An N atom (in a molecule with no bond to the surface; bonded to H, N and C) of intact adsorbed benzotriazole on a-SiO2 functionalized with OH at 4.1 groups/nm² (coverage 0.69 per nm²) was studied in PBEsol ΔSCF on r2SCAN+rVV10 geometries (remark: its lab check passed, but had no case like this; one small patch, and a learned potential made the glass; the surface is metastable, as it has a lower form), where its N 1s core-electron binding energy (CEBE) from the adsorbate-free substrate's vacuum level on a scale anchored to one measured line equals 406.99 eV.

Within PBEsol ΔSCF on r2SCAN+rVV10 geometries, an N atom (in C2H11AlHfN3; bonded to H, Al and Hf; donating an H bond to N) of the adsorbed product of the step Hf-N-H* + AlMe3 → Hf-N-AlMe2* + CH4 (earlier: HfCl4 binds at N-H and loses Cl as HCl, then NH3 replaces the grafted group's Cl with NH2, releasing HCl (three times)) on β-Si3N4(0001) slab terminated by 6.0 NH2 and 6.0 NH per square nanometer of surface (coverage 0.67 per nm²) (remark: its lab check passed, but had no case like this; the product may have lower forms) is found to have a N 1s core-electron binding energy (CEBE) from the adsorbate-free substrate's vacuum level on a scale anchored to one measured line of 399.53 eV and a N 1s relative binding energy (substrate line set to zero) of -1.02 eV.